DFT results

With r2SCAN on r2SCAN+rVV10 geometries, we obtain for an O atom (in Cl4MoO; bonded to Mo, and to Si of the surface) of reacted MoOCl4 (inserted into a surface Si-O bond) on dried amorphous SiO2 surface with strained, exposed Si and a free OH density of 1.4 nm⁻² (coverage 0.69 per nm²) (remark: one small patch, and a learned potential made the glass; the surface is metastable, as it has a lower form; other products may be lower) a ground-state partial charge on O from Bader analysis of -1.21 e, a Bader charge on core-ionised O, counting the hole's positive charge of -0.79 e and a number of electrons gained by the adsorbate on core-hole formation from Bader analysis, which overestimates the charge transfer of 0.21.